When PtSi2 (Pnnm) is calculated with r2SCAN (remark: without LO-TO splitting), the top zone-centre optical mode is 458 1/cm. When Na2MnSnCl6 (R3) (at the lattice parameters of Na2MnSnBr6) is calculated with HSE06, the lowest zone-center optical phonon frequency (negative if imaginary) is 19.12 1/cm. When GaNbO4 (P21212) is calculated with LDA, the heat of formation is -2.58 eV/atom. When Pt3ZnGa2 (P4/mmm) is calculated with r²SCAN+SOC (remark: doubtful: it includes the strain energy of another functional's geometry), the heat of formation is -0.51 eV/atom. When HfTiMoPt (P4mm) is calculated with PBEsol (remark: without LO-TO splitting), the top zone-centre optical mode is 285 1/cm. When Pb2CdO2I2 (C2/m) is calculated with r²SCAN+rVV10 (remark: without LO-TO splitting), the top zone-centre optical mode is 427 1/cm. We ran HSE06 on YAgTe2 (P-3m1) and found that its heat of formation is -1.13 eV/atom. When FeAuF6 (R-3) is calculated with MACE-MPA-0 (machine-learned potential) (remark: without LO-TO splitting), the top zone-centre optical mode is 573 1/cm. We ran rev-vdW-DF2 on Hf3Co4Zn (R-3m) and found that its density of states within about 0.2 eV of the Fermi energy is 0.543 states/eV per atom, its spin polarisation near the Fermi level is 29.94 % and its highest spin magnetic moment among all atomic sites is 0.692 Bohr magnetons. When SrPbNb2O8 (C2/m) is calculated with HSE06, the computed direct band gap is 4.513 eV. When Ga2TeS (P63mc) (+0.8% biaxial strain in the (0001) plane) is calculated with HSE06+D3, the lattice parameter a is 3.876 Å, the cell length c is 16.67 Å, the ρ_calc is 4.582 g/cc, the mean distance to the closest neighbouring atom is 2.478 Å, the distance from tellurium to the closest atom in its first coordination shell is 2.608 Å and the longest Te bond length in the first coordination shell is 2.608 Å. When Mo2TaW2N5 (P3m1) is calculated with PBEsol, the density of states within about 0.2 eV of the Fermi energy is 0.439 states/eV per atom, the polycrystalline shear modulus in the Voigt-Reuss-Hill approximation is 186.2 GPa, the isotropic Young's modulus in the Voigt–Reuss–Hill (VRH) scheme is 480.1 GPa, the elastic tensor component C11 is 654.6 GPa, the elastic tensor component C12 is 202.3 GPa and the elastic tensor component C13 is 240.4 GPa. When LaBiO2Br2 (P4mm) is calculated with DD-r²SCANH, the computed direct band gap is 3.946 eV. When AuGa5 (P-62m) is calculated with HSE06 (remark: doubtful: it relaxed to a cell whose proportions differ from the given one's by over 8%), the volume per atom is 18.2 A^3/atom. We ran PBEsol on Ni2Ga2Ge (P-3m1) and found that its lowest zone-center optical phonon frequency (negative if imaginary) is 124.7 1/cm, its ab-plane electron-phonon resistivity at 300 K is 8.588 μΩ-cm, its c-axis electron-phonon resistivity at 300 K is 17.46 μΩ-cm, its dimensionless electron–phonon coupling λel-ph is 0.202 and its electronic mean free path ℓ at 300 K is 15.44 nm. We ran RPA@r²SCAN on KLiTe (P-6m2) and found that its heat of formation is -1.20 eV/atom. When IrSbTe (Pca21) is calculated with PET-MAD-S 1.6 (machine-learned potential), the lowest zone-center optical phonon frequency (negative if imaginary) is 86.61 1/cm, the κl,avg (300 K) is 17.07 W/m-K and the average lattice thermal conductivity of the isotopically pure crystal at 300 K is 17.55 W/m-K. When Mg2SiTe4 (I-42m) is calculated with SevenNet-0 (machine-learned potential) (remark: doubtful: it relaxed to a cell whose proportions differ from the given one's by over 8%), the elastic tensor component C44 is 13.85 GPa, the highest phonon frequency at q = 0 for the cell used in the calculation is 324.7 1/cm, the isotropic Poisson ratio (VRH) is 0.306, the polycrystalline longitudinal sound velocity is 3.062 km/s, the polycrystalline transverse sound velocity is 1.618 km/s and the Debye temperature (elastic) is 166.0 K. When Cu2SiS2Te (Imm2) (4 GPa) is calculated with r2SCAN, the computed direct band gap is 1.194 eV. We ran AM05 on BaLaNaS3 (Cmcm) (remark: doubtful: it includes the strain energy of another functional's geometry) and found that its heat of formation is -1.74 eV/atom. We ran r2SCAN on AlB3P2Sb2 (Cmm2) (at 3 GPa) and found that its volume per atom is 16.6 A^3/atom. We ran r2SCAN on SrCa2Se3 (P-3m1) and found that its bulk modulus B0 is 49 GPa. When MgHfN2 (R-3m) is calculated with PBEsol, the lowest zone-center optical phonon frequency (negative if imaginary) is 163.5 1/cm, the κl,avg (300 K) is 20.30 W/m-K, the κL (⊥ c, 300 K) is 23.45 W/m-K, the c-axis lattice thermal conductivity at 300 K is 14.01 W/m-K and the average lattice thermal conductivity of the isotopically pure crystal at 300 K is 20.69 W/m-K. When Ga4Al3P3Sb4 (R3m) (shear strain of +6.75% between the [0001] and [1-100] directions) is calculated with PBEsol, the strain energy is 11.49 meV atom⁻¹ and the shear stress τ is 2.218 GPa. When Cd3ZnSeTe3 (R3m) is calculated with r2SCAN, the lattice parameter a is 4.479 Å, the cell length c is 44.03 Å, the ρ_calc is 5.628 g/cc and the mean distance to the closest neighbouring atom is 2.691 Å. We ran PBEsol on In5NP2As2 (R3m) (biaxial ε∥ = -1.6%, (0001) plane) and found that its lowest zone-center optical phonon frequency (negative if imaginary) is 30.08 1/cm. When Ga2Al (P4/mmm) is calculated with WC (remark: doubtful), the density of states within about 0.2 eV of the Fermi energy is 0.404 states/eV per atom. We ran PET-OMat-S (machine-learned potential) on CrFe2Pd2 (I4/mmm) and found that its polycrystalline shear modulus in the Voigt-Reuss-Hill approximation is 65.57 GPa, its isotropic Young's modulus in the Voigt–Reuss–Hill (VRH) scheme is 175.1 GPa, its elastic tensor component C11 is 288.0 GPa, its elastic tensor component C12 is 88.47 GPa, its elastic tensor component C13 is 151.6 GPa and its elastic tensor component C33 is 235.5 GPa. We ran r2SCAN on Mo2SSe2Te (Pm) ((001)-plane biaxial strain: +2%, cell clamped out of plane) and found that its computed E_gap is 0.80 eV. When LiAg3In2Cl6 (C2) is calculated with WC, the average electron effective mass is 0.72 mₑ. We ran PBEsol on ZnMoN2 (P63/mmc) and found that its polycrystalline shear modulus in the Voigt-Reuss-Hill approximation is 114.4 GPa, its isotropic Young's modulus in the Voigt–Reuss–Hill (VRH) scheme is 301.5 GPa, its elastic tensor component C11 is 530.6 GPa, its elastic tensor component C12 is 201.3 GPa and its elastic tensor component C13 is 137.4 GPa. We ran r2SCAN on LiNbPtCd (F-43m) and found that its volume per atom is 16.0 A^3/atom.